DFT results

Calculations on the intermetallic WNiBe(001) surface (Imma) (NSP calculation) with r2SCAN yield a surface energy γ of 3.18 J/m². With r2SCAN, we obtain for the intermetallic Lu6Pt7Cu(41-50) surface (R-3) a surface energy γ of 1.40 J/m². With r²SCAN+rVV10, we obtain for the (0001) surface of KCu2Sb (P-3m1) a surface energy γ of 0.21 J/m². Calculations on the Sn2(AsO4)(PO4)(OH)2·2H2O(101) surface (P1) with r2SCAN (remark: may be polar) yield a surface energy γ of 0.64 J/m². With r²SCAN+rVV10, we obtain for the (001) surface of (CO2)(TeF6) (P2/m) a surface energy γ of 0.12 J/m². With r²SCAN+rVV10, we obtain for the (12-32) surface of (CS2)(S12) (R-3m) a surface energy γ of 0.15 J/m². Calculations on the (100) surface of Hf2MnIr (P4/mmm) (no spin) with r2SCAN yield a surface energy γ of 2.56 J/m². Calculations on the (021) surface of Ti3Mo2Tc2 (Cmcm) with r2SCAN yield a surface energy γ of 2.72 J/m². Calculations on the Ba6La3Cu6Ta3O25(001) surface (Pmmm) with r2SCAN yield a surface energy γ of 1.25 J/m². Calculations on the (103) surface of LaIr2Ga2 (P4/nmm) with r2SCAN yield a surface energy γ of 1.43 J/m². Calculations on the intermetallic YPd4Cu6Au2(011) surface (Immm) with r2SCAN yield a surface energy γ of 1.52 J/m². With r²SCAN+rVV10, we obtain for the cubic antiperovskite Ca3SbN(211) surface a surface energy γ of 1.21 J/m².